DFT results

- zinc-blende indium monophosphide, molybdenum at an interstitial site (Mo_i), at the chemical-potential limit giving the lowest formation energy, Δμ(Mo) = -0.74 eV (elemental reference): r2SCAN+rVV10 with HSE06 band edges (remark: a lower state may be missing; an unsure finite-size correction; not checked against measurements) formation energy (charge +4, Fermi level at VBM) 2.90 eV, formation energy (charge +3, Fermi level at VBM) 2.52 eV
- Pca2_1 Hf0.5Zr0.5O2 (101) slab in vacuum (8 cation layers), polarization along c, alternating Hf and Zr planes, 1 O replaced by NH per 37 Å² cell on each surface: r2SCAN+rVV10 (remark: not checked against measurements) average Bader charge on the cations of cation plane 1, counting from the surface with positive polarization charge 2.54 e, average Bader charge on the cations of cation plane 2, counting from the surface with positive polarization charge 2.63 e, average Bader charge on the cations of cation plane 3, counting from the surface with positive polarization charge 2.67 e, average Bader charge on the cations of cation plane 4, counting from the surface with positive polarization charge 2.67 e, average Bader charge on the cations of cation plane 5, counting from the surface with positive polarization charge 2.67 e, average Bader charge on the cations of cation plane 6, counting from the surface with positive polarization charge 2.65 e
- sandwich of non-crystalline SiO2 between tungsten (110) slabs enriched in oxygen by 1.8 atoms per nm², Si atom (bonded to 2 O at 1.68 to 1.70 Å, 1 Si at 2.39 Å and 2 W at 2.52 to 2.74 Å; 2.0 Å into the amorphous SiO2 from the electrode's outer plane) in a stack: r2SCAN ΔSCF (remark: atoms' shifts narrowly missed their lab check; one small model of the interface; the stack has a lower, rebuilt form; the oxide's binding energies are probably too high) Fermi-level-referenced Si 2p binding energy (calibrated with one measured line) 101.08 eV
- O vacancy near the amorphous HfO2/amorphous InGaZnO4 interface, 0.7 Å from interface 1 in a-InGaZnO4, coordinated by 1 Hf, 1 In and 1 Zn: hybrid DFT (HSE06) (remark: one site in one model; the glass itself may hold the carrier; a nearby site is lower; a lower state of another sort isn't counted; a lower structure may be missing; this method missed its lab check) thermodynamic charge-state transition energy (+2/0) measured from the valence band top of amorphous InGaZnO4 2.46 eV, E_C − E_t (+2/0, a-InGaZnO4) 0.16 eV, thermodynamic charge-state transition energy (+2/0) measured from the valence band top of amorphous HfO2 2.20 eV, E_C − E_t (+2/0, a-HfO2) 3.35 eV
- Cu(111) (bare) versus SiOCH, represented by methylated amorphous SiO2 with 2.8 Si–CH3 and 1.4 OH per nm², initial uptake of RuO4 after the inhibitor methanethiol (100 Pa; a layer with a one-molecule gap in each cell wherever it stays), precursor gas at 10 Pa: transition-state theory on optB88-vdW//r2SCAN+rVV10 (no better than guessing on published processes) (remark: r2SCAN+rVV10 missed its lab check on sticking probabilities; first steps on ideal surfaces, not a film's selectivity; one patch of a glass that a learned potential made; the slab may have a lower form; this approach missed its lab check on selectivity) log10 of the uptake selectivity for Cu(111) over SiOCH (ratio of rates) at 150 °C 12.0
- tetragonal (P42/nmc) ZrO2 with Si on 12.5% of the cation sites, with the dopants clustered on neighbouring sites, stress-free, Zr28Si4O64 cell: r2SCAN+rVV10 (remark: this method missed its lab check; the tetragonal cell is distorted, and is tetragonal only on average) direction-averaged clamped-strain static permittivity 33.4, lowest eigenvalue of the clamped static dielectric tensor 20.6, intermediate principal static dielectric constant (strain-clamped) 35.8, maximum principal value of the clamped static dielectric tensor (constant strain) 43.8
- an O vacancy with added H near the interface of amorphous Al2O3 on bixbyite In2O3(001), 7.3 Å into the bixbyite In2O3 from interface 1: DFT (r2SCAN) (remark: one site in one model; not checked against measurements) binding energy of H relative to a free H atom (positive if bound), charge state +1 before and after binding 3.01 eV, energy released on binding a free H atom with the Fermi level at the bottom of the conduction band of bixbyite In2O3 2.79 eV
- initially bare diamond(100), with symmetric dimers (2×1), after adsorbing 2.0 F per nm², removal of one surface atom as CF(g), 1.01 nm² cell: HSE06//r2SCAN+rVV10 (remark: not checked against measurements; an upper bound; r2SCAN+rVV10's magnetism here may be an artefact) lowest removal energy found among the sites, with any ligands supplied by the surface 8.59 eV
- ZnInGaO4 (R3m), Y on Ga's site, ordered model, neutral, 1e20 defects/cm³, averaged over directions: r2SCAN + T-matrix and Boltzmann transport (remark: this method missed its lab check; the real, disordered material conducts heat much less well; probably a little high, from the phonon mesh) lattice thermal conductivity reduction at room temperature 9.9 %, Δ(1/κ) at room temperature 4.5 m K/kW
- amorphous In-Ga-Zn-O (In:Ga:Zn = 4:2:3), O atom (bonded to 3 In and 1 Zn; 3.95 Å from the defect) at an O vacancy (charge 0; the missing O was bonded to 4 In; nearest metals In at 2.2 Å, In at 2.2 Å, In at 2.4 Å, In at 2.4 Å and In at 3.1 Å): LAK on r2SCAN geometries (remark: such values missed their lab check; a learned potential made the glass) ¹⁷O C_Q 2.92 MHz
- hydrogenated amorphous SiCN with 21 atomic percent hydrogen (simulated as Si46N32C26H28), reaction Si-H + H2O → Si-OH + H2 of one molecule with one Si-H bond, minimum from a search over such bonds: r2SCAN+rVV10 (remark: this method missed its lab check on reaction energies; the glass is a bond-switching model; this glass's gap and easiest reactions may be those of defects) ΔE_rxn (vs. free molecule + empty glass, by-product removed to the gas phase, negative = favourable) -1.37 eV
- gas-phase dissociation SnEtCl⁺ → SnEt + Cl⁺: ωB97M-V//ωB97X-D3(BJ) (remark: not checked against measurements) D(0 K) 8.86 eV
- adsorbate-free amorphous HfO2, etch step *HfCl + *O + HCl(g) → *HfCl-Cl + *O-H (HCl splitting its H-Cl bond; once the site has reacted with 1 HCl), 1.19 nm² supercell: r2SCAN+rVV10 (remark: one patch of a glass that a learned potential made) ZPE correction to E_ads before reaction 0.05 eV
- Cu2O (Pn-3m), Zn migration by the interstitial mechanism, path: the lowest for long-range travel, charge 0: DD-r2SCAN (remark: a rival form or path lies close; not checked against measurements) migration volume ΔV_m = ∂E_m/∂P 2.6 Å^3, dE_m/dε for in-plane biaxial strain, (001) plane (ε > 0 in tension, min. over orientations) -15 meV/%, strain derivative of the migration barrier for biaxial strain in the (001) plane (tensile positive), maximum over orientations 15 meV/%, lower limit over orientations of the slope of hopping barrier versus tensile strain, uniaxial loading along [110] -64 meV/%, highest change in migration barrier per unit tensile strain over all orientations, uniaxial stress along [110] 55 meV/%
- Li2La2Ge3 (Cmcm), r2SCAN structure, axes a < c < b: DFT (r2SCAN) average Fermi velocity 4.17 ×10⁵ m/s
- bare C54-TiSi2(001), reaction Ru(cymene)(chd) → Ru(chd)* + cymene* (Ru(cymene)(chd) = (1,3-cyclohexadiene)(p-cymene)ruthenium), 1.57 nm² cell: optB88-vdW//r2SCAN+rVV10 (remark: not checked against measurements; other bonds change too; the slab has a lower form) E(adsorbed products) − E(separated reactants), with the surface annealed -3.55 eV
- 4H-SiC (P63mc) with As on 1.56% of the C sites (7.6×10²⁰ cm⁻³), periodic array of neutral dopants, site beside 4 Si (hexagonal), at the undoped r2SCAN lattice, site symmetry 3m, no spin-orbit coupling: HSE06 on r2SCAN geometries (remark: this method missed its lab check; another form is close in energy, and other methods may prefer it) optical (conductivity) effective mass of electrons 0.409 m_0, ħω_p 1.60 eV
- reaction Mo(C6H6)2* → Mo(cyclo[CCHCHCHCHCH])(C6H6)* + H* on Mo(110) precovered with 11.4 O per nm², supercell area of 1.75 nm²: rev-vdW-DF2 (remark: this method missed its lab check on clean surfaces' barriers; the layer has a lower arrangement that the search missed; the barrier may be too high, as the path starts above the reactants' lowest state; the layer rearranges into a higher form than its reference, and a lower one may exist) transition-state energy referenced to the vapour-phase reactant -0.58 eV
- CNC(CH3)NC* dissociation to CNC(CH2)NC* + H* on O/Rh(111) with 9.9 O atoms/nm², supercell area of 1.01 nm²: harmonic transition-state theory on RPBE//rev-vdW-DF2 (remark: the layer rearranges into a higher form than its reference, and a lower one may exist; the search may have missed a lower arrangement of the layer) 200 °C forward rate constant, log10(k/s⁻¹) -15.1, 300 °C forward rate constant, log10(k/s⁻¹) -10.4, 400 °C forward rate constant, log10(k/s⁻¹) -7.1, log10 of the site-normalized backward rate constant in s⁻¹ at unit coverages, 300 °C -0.5
- initially clean β-Si3N4(10-10) with 2.3 N/nm² replaced by F (3 F per N), removal of one surface atom as SiF4(g), 1.32 nm² supercell: rev-vdW-DF2//r2SCAN+rVV10 (remark: not checked against measurements; a rebuilt layer, which a real surface needn't reach; an upper bound) lowest removal energy found among the sites, with any ligands supplied by the surface 8.93 eV
- orthorhombic nickel monosilicide (NiSi) (Pnma), unsupported (010) film with a thickness of 3 nm, made, 18-layer slab: DFT (r2SCAN) (remark: this method missed its lab check on elements' work functions) WF 4.84 eV
- monoclinic zirconium(IV) oxide (P21/c), substitutional gold impurity at the zirconium site (Au_Zr): DD-RSH-CAM shortest Au–O bond length, q = -3 1.98 Å, Au off-site displacement, q = -3 1.21 Å
- aqueous-phase attack of the OH⁻ ion that cleaves the Si–N bond of Si(OH)3-NH2 (a cluster representing silicon nitride), 3 extra explicit H2O, [etchant] = 1 M, associative pathway: PBE0-D3(BJ)/SMD//B3LYP-D4 (remark: this method missed its lab check; the change with temperature is unreliable; ωB97M-V's Si-N barriers are far below those from measured etch rates) log10(k_Eyring/s⁻¹) per bond at 80 °C with 1 mol/L etchant 4.6
- orthorhombic copper disulphide (CuS2) (Pnnm): TASK (remark: not checked against measurements) spin-summed Fermi surface area 25.0 Å⁻², average Fermi velocity 6.34 ×10⁵ m/s, density of states at the Fermi level 0.409 states/(eV atom)